Compound; Symmetry; System; Functional; Remark; Result
K3BP2; C2/c; -; an independent-particle absorption spectrum (r2SCAN+rVV10, shifted to HSE06's gap); by direct transitions alone, 0.43 eV above the indirect gap; absorption onset (α = 1 μm⁻¹) 2.85 eV
InPS4; I-4; temperature: 300; Boltzmann equation in PET-MAD (on a structure that the potential relaxed and DFT didn't); -; Λ at κ_cum/κL = 0.5 (MLP-based phonon BTE, 300 K) 38.9 nm
Na2Mo3As3; P-6m2, hexagonal; -; a learned potential, at 300 K with vibrations, on a structure that the potential relaxed and DFT didn't; -; volume at 300 K from a machine-learned potential including vibrational effects 21.08 Å³/atom
Y4SbTe3; Pm-3m; -; r²SCAN; -; V/N 29.4 Å³/atom